DFT results

r2SCAN predicts that Bi2Ge2Te5 [P1] (P1 order with 61% unlike pairs) has a mean atomic volume of 33.3 Å^3/atom.

r2SCAN predicts that As2InSe4Cl [C2/m] has a mean atomic volume of 25.5 Å^3/atom.

PBEsol gives HfNi3PdSb4Ti2 [Pm] a mean atomic volume of 18.1 Å^3/atom.

BEEF-vdW gives PtAl4Ge [P4/mmm] a mean atomic volume of 18.3 Å^3/atom.

MACE-MPA-0 (machine-learned potential) predicts that CuIn2MnS4 [Amm2] has a mean atomic volume of 23.1 Å^3/atom.

PET-OMAD-S (machine-learned potential) predicts that AlLiSe2 [I-42d] (-2.4% uniaxial strain along [100]) has a mean atomic volume of 22.7 Å^3/atom.

PET-OMAD-S (machine-learned potential) predicts that CNNb2Zr2 [P3m1] has a mean atomic volume of 14.9 Å^3/atom.

r2SCAN predicts that MgCd2Ni2O5 [Cm] has a mean atomic volume of 12.3 Å^3/atom.

PET-OMat-S (machine-learned potential) predicts that O8Ti3V [C222] has a mean atomic volume of 11.7 Å^3/atom.

PBEsol gives Ag3TlZrS4 [P-43m] (-1% biaxial strain in the (001) plane) a mean atomic volume of 25.7 Å^3/atom.

PBEsol gives CuV2O6 [P-1] (-0.8% biaxial strain in the (001) plane) a mean atomic volume of 12.5 Å^3/atom.

MACE-MPA-0 (machine-learned potential) gives CHf5N4 [R-3m] a mean atomic volume of 11.8 Å^3/atom.